compound & space group & method & cell volume per atom [Å³/atom] \\
\hline
TiPt$_{4}$Cu & F$\bar{4}$3m, no. 216 & DFT (r2SCAN) & 16.2 \\